PET-OMAD-S (machine-learned potential) gives PbMgPt in Imma, no. 74 an E_form of -0.38 eV/atom.

PBEsol predicts that SnCdCu₂O₄ in I4mm, no. 107 has an E_form of -0.78 eV/atom.

SevenNet-0 (machine-learned potential) predicts that TiZr₂HfS₈ in P4̄m2, no. 115 has an E_form of -1.29 eV/atom.

PBEsol gives Al₃GaAs₃Sb in R3m, no. 160 an E_form of -0.29 eV/atom.

PBE gives Sn₂LaKO₆ in P4/mmm, no. 123 an E_form of -2.11 eV/atom.

SevenNet-0 (machine-learned potential) gives YInSc₂N₄ in P4/mmm, no. 123 an E_form of -1.31 eV/atom.

PBE gives Ru₃WN₄ in P3̄m1, no. 164 (remark: doubtful: it includes the strain energy of another functional's geometry) an E_form of 0.43 eV/atom.

MACE-MPA-0 (machine-learned potential) predicts that Al₂GaInP₄ in Pm, no. 6 has an E_form of -0.45 eV/atom.

WC predicts that Ni₃CoGe₂Si₂ in Pm, no. 6 (remark: doubtful: it includes the strain energy of another functional's geometry) has an E_form of -0.44 eV/atom.

LAK predicts that FeLiF₄ in Cmmm, no. 65 (remark: not the ground state; doubtful: it includes the strain energy of another functional's geometry) has an E_form of -2.95 eV/atom.

PET-MAD-S 1.6+D3(BJ) (machine-learned potential) predicts that ordered AlSe₀.₇₅S₀.₂₅ in P6̄m2, no. 187 has an E_form of -0.86 eV/atom.

LDA predicts that GaYScN₃ in Cm, no. 8 has an E_form of -1.52 eV/atom.

PBE gives CoRu in P3m1, no. 156 (remark: doubtful: it includes the strain energy of another functional's geometry) an E_form of 0.14 eV/atom.

PBE gives Cd₄SbB₃O₁₀ in Cm, no. 8 an E_form of -1.65 eV/atom.

RPBE predicts that PbCa₂BaO in P4/mmm, no. 123 has an E_form of -1.29 eV/atom.

PBE+D3 gives Zn₂MgSe₃ in Imm2, no. 44 an E_form of -0.87 eV/atom.